DFT results

We ran r2SCAN+U on tetragonal Fr2MoOF5 (I4mm, no. 107) and found that its absolute value of the spin moment μS at the Mo site (SOC included) is 0.45 μ_B and its net μ_spin (SOC) is 1.00 μB per formula unit. When tetragonal Sr5Pt2In (I4/mcm, no. 140) is calculated with DFT-r2SCAN, the C11 is 52.5 GPa, the C12 is 31.6 GPa, the C13 is 21.5 GPa, the C33 is 50.4 GPa, the C44 is 20.2 GPa and the C66 is 23.1 GPa.